[r2SCAN meta-GGA] TiGaAl2 in I4/mmm: spectral bandwidth of optical hyperbolicity = 0.00 eV, CIELAB chroma C*ab = 4, CIE L* = 79, CIE a* = -4, CIELAB b* = 1, minimum plasma frequency over polarization directions = 4.21 eV
[r2SCAN meta-GGA] Rb2K4O in P21/m: spectral bandwidth of optical hyperbolicity = 0.00 eV, CIELAB chroma C*ab = 22, CIE L* = 73, CIE a* = 1, CIELAB b* = 22, minimum plasma frequency over polarization directions = 2.38 eV
[r2SCAN meta-GGA] KPo4Te3 in R-3m: spectral bandwidth of optical hyperbolicity = 0.00 eV, CIELAB chroma C*ab = 6, CIE L* = 95, CIE a* = -3, CIELAB b* = -5, minimum plasma frequency over polarization directions = 0.73 eV
[r2SCAN+rVV10] Cu3Se4 in P-3m1: spectral bandwidth of optical hyperbolicity = 0.00 eV, CIELAB chroma C*ab = 13, CIE L* = 72, CIE a* = -2, CIELAB b* = 13, minimum plasma frequency over polarization directions = 3.45 eV
[r2SCAN meta-GGA] Th3Ni4In13 in Pm-3n: spectral bandwidth of optical hyperbolicity = 0.00 eV, CIELAB chroma C*ab = 3, CIE L* = 81, CIE a* = 2, CIELAB b* = 1, minimum plasma frequency over polarization directions = 2.26 eV
[r2SCAN+rVV10] ZrBeAl in P-6m2: spectral bandwidth of optical hyperbolicity = 0.00 eV, CIELAB chroma C*ab = 4, CIE L* = 74, CIE a* = 1, CIELAB b* = 4, minimum plasma frequency over polarization directions = 3.28 eV
[r2SCAN meta-GGA] Ca7MgPd in F-43m: spectral bandwidth of optical hyperbolicity = 0.00 eV, CIELAB chroma C*ab = 6, CIE L* = 88, CIE a* = 0.00, CIELAB b* = 6, minimum plasma frequency over polarization directions = 3.28 eV
[r2SCAN meta-GGA] Li2TlAl in F-43m: spectral bandwidth of optical hyperbolicity = 0.00 eV, CIELAB chroma C*ab = 5, CIE L* = 82, CIE a* = 0.00, CIELAB b* = -5, minimum plasma frequency over polarization directions = 2.97 eV
[r2SCAN meta-GGA] Hf2CN in R-3m: spectral bandwidth of optical hyperbolicity = 0.00 eV, CIELAB chroma C*ab = 33, CIE L* = 64, CIE a* = 19, CIELAB b* = 26, minimum plasma frequency over polarization directions = 6.64 eV
[r2SCAN meta-GGA] TiMoRe2 in P4/mmm: spectral bandwidth of optical hyperbolicity = 0.00 eV, CIELAB chroma C*ab = 3, CIE L* = 80, CIE a* = 3, CIELAB b* = 2, minimum plasma frequency over polarization directions = 5.35 eV
[r2SCAN meta-GGA] LiCa2Ge6 in Amm2: spectral bandwidth of optical hyperbolicity = 0.92 eV, CIELAB chroma C*ab = 6, CIE L* = 84, CIE a* = 0.00, CIELAB b* = 6, minimum plasma frequency over polarization directions = 1.45 eV
[r2SCAN meta-GGA] Ba5Pd6 in Cmmm: spectral bandwidth of optical hyperbolicity = 0.00 eV, CIELAB chroma C*ab = 2, CIE L* = 70, CIE a* = 2, CIELAB b* = 1, minimum plasma frequency over polarization directions = 1.34 eV
[r2SCAN meta-GGA] TiRu3O8 in Immm: spectral bandwidth of optical hyperbolicity = 0.00 eV, CIELAB chroma C*ab = 2, CIE L* = 60, CIE a* = 0.00, CIELAB b* = -2, minimum plasma frequency over polarization directions = 1.38 eV
[r2SCAN meta-GGA] Pd2CuSn in P4/mmm: spectral bandwidth of optical hyperbolicity = 0.00 eV, CIELAB chroma C*ab = 5, CIE L* = 81, CIE a* = 0.00, CIELAB b* = 5, minimum plasma frequency over polarization directions = 5.67 eV
[r2SCAN meta-GGA] AgSb2As in P4mm: spectral bandwidth of optical hyperbolicity = 0.00 eV, CIELAB chroma C*ab = 7, CIE L* = 93, CIE a* = -3, CIELAB b* = 7, minimum plasma frequency over polarization directions = 5.39 eV
[r2SCAN+rVV10] MnTe5 in Cmmm: spectral bandwidth of optical hyperbolicity = 0.66 eV, CIELAB chroma C*ab = 6, CIE L* = 85, CIE a* = 4, CIELAB b* = 5, minimum plasma frequency over polarization directions = 2.03 eV